Calculated properties

ordered Hf0.5Zr0.5O2 in Pc, #7, silicon incorporated on the hafnium sublattice next to aluminum incorporated on the hafnium sublattice, polar orthorhombic, layer-by-layer Hf/Zr ordering on (001), defect charge -1 by r²SCAN (remark: such values missed their lab check, which had only other elements) => defect-induced change in the 3d binding energy of one zirconium atom 3.0 Å from the center of the defect (initial-state model, relative to the perfect crystal) -0.01 eV, defect-induced change in the 3d binding energy of one zirconium atom 4.3 Å from the center of the defect (initial-state model, relative to the perfect crystal) -0.11 eV, defect-induced change in the 4f binding energy of one hafnium atom 5.9 Å from the center of the defect (initial-state model, relative to the perfect crystal) -0.45 eV